DFT results

## cubic Sc2O3 (space group Ia-3, no. 206), N dopant on an O site (N_O)
HSE06 results
remark: further charges may be stable
free-to-bound emission linewidth at 300 K (electron capture in charge state 0): 0.68 eV

## SrMg4Ga (space group Cmcm), (112) surface, ending in Mg over Ga
r²SCAN results
vacuum work function: 3.5 eV

## BaB2Se4 (space group Cc, no. 9), small hole polaron
r²SCAN+rVV10 results
self-trapping energy: 0.06 eV
energy level above the valence band maximum: 0.69 eV
energy cost of the lattice distortion: 0.63 eV

## VTaO5 (space group Pnma, no. 62), (101)-oriented surface, a half layer of O termination above Ta
r²SCAN results
height of occupied surface states above the valence-band maximum (VBM): 0.52 eV
azimuthally averaged tensile surface stress: -0.6 N/m

## zinc-blende ZnSe (space group F-43m), Al on Zn's site next to N on Se's site
r²SCAN results
lowest energy found relative to the nearest-neighbour configuration for defects 4.7 Å apart in charge state 0: 0.61 eV

## WIn6O12 (space group R-3, no. 148), vacancy on the O sublattice (V_O), Wyckoff position 18f (0.02, 0.18, 0.88)
r²SCAN with HSE06 band edges results
remark: further charges may be stable
(+2/+1) CTL above the VBM: 3.28 eV
(+2/+1) CTL below the CBM: 0.42 eV

## wolframite-type TaGaO4, Ga on the Ta site (Ga_Ta), optimal growth conditions for forming the defect
r²SCAN with HSE06 band edges results
remark: further charges may be stable
defect formation energy of the +3 charge state for EF at the valence band edge: 0.20 eV
defect formation energy of the +2 charge state for EF at the valence band edge: 1.30 eV
defect formation energy of the +1 charge state for EF at the valence band edge: 2.53 eV
defect formation energy of the 0 charge state for EF at the valence band edge: 3.72 eV
defect formation energy of the -1 charge state for EF at the valence band edge: 4.71 eV
defect formation energy of the -2 charge state for EF at the valence band edge: 6.49 eV

## LaY3O6 (space group C2), Zr on Y's site, site 4c at 0.03 0.28 0.78, in the growth that favours it most
r²SCAN with HSE06 band edges results
defect formation energy of the +1 charge state for EF at the valence band edge: -3.94 eV

## Bi4SeS5 (space group C2/m, no. 12), vacancy on the Se sublattice (V_Se)
DD-RSH-CAM results
remark: further charges may be stable
(+2/0) CTL above the VBM: 0.37 eV
(+2/0) CTL below the CBM: 0.53 eV

## wurtzite ZnO (space group P63mc), Cl on O's site next to Sn on Zn's site
r²SCAN results
(+3/+1) CTL above the VBM: 1.06 eV

## Zn4B6O12Se (space group I-43m, no. 217), (110)-oriented surface, a half layer of B termination above 2 O, from the bulk band edges
HSE06 results
E_vac − E_VBM: 8.5 eV

## Lu2Ge2O7 (space group P-1, no. 2), Al dopant on a Ge site (Al_Ge), Wyckoff position 2i (0.3, 0.33, 0.73)
r²SCAN with HSE06 band edges results
remark: further charges may be stable
acceptor ionization energy (0/-1): 1.25 eV
(0/-1) CTL below the CBM: 4.05 eV